First-principles data

With r²SCAN, we obtain for BaYPdS3 (space group No. 63) a lightness (L*) of 51, a CIELAB a* (+ red, − green) of -3, a CIELAB b* of -3 and a C*_ab of 4.
With r²SCAN+U, we obtain for Ni2FeO4 (space group No. 227) a lightness (L*) of 51, a CIELAB a* (+ red, − green) of -9, a CIELAB b* of 3 and a C*_ab of 9.
Calculations on Mg5PtAu4 (space group No. 123) with r²SCAN yield a lightness (L*) of 94, a CIELAB a* (+ red, − green) of 0.00, a CIELAB b* of 2 and a C*_ab of 2.
With r²SCAN, we obtain for La2MgPd4Si3 (space group No. 115) a lightness (L*) of 75, a CIELAB a* (+ red, − green) of -1, a CIELAB b* of 5 and a C*_ab of 5.
Calculations on TaTe3 (space group No. 11) with r²SCAN+rVV10 yield a lightness (L*) of 72, a CIELAB a* (+ red, − green) of 0.00, a CIELAB b* of 3 and a C*_ab of 3.
With r²SCAN, we obtain for Ti3PtO (space group Cmcm) a lightness (L*) of 81, a CIELAB a* (+ red, − green) of 0.00, a CIELAB b* of 6 and a C*_ab of 6.
With r²SCAN, we obtain for SrIrSn2 (space group P21/m) a lightness (L*) of 73, a CIELAB a* (+ red, − green) of 3, a CIELAB b* of 10 and a C*_ab of 11.
With r²SCAN, we obtain for SrIr2Al3 (space group No. 63) a lightness (L*) of 74, a CIELAB a* (+ red, − green) of 4, a CIELAB b* of 5 and a C*_ab of 7.